Simulation summary

formula	space group	system	functional	result
Ba2Mg4AgAuSi2	Amm2, #38	-	HSEsol	theoretical energy gap 0.0 eV
CuGe	P6_3/mmc, #194	neutral copper-on-germanium antisite, cell size N_atoms = 32	HSE	DOS within ~0.4 eV of E_F 0.266 states/eV per atom
MAX-phase Hf2AlC	-	-	vdW-DF3-opt2	DOS within ~0.2 eV of E_F 0.309 states/eV per atom
Cu2CoBr4 (101) surface	I-42m, #121	slab thickness = 14.8 Å	HISS	EA 3.5 eV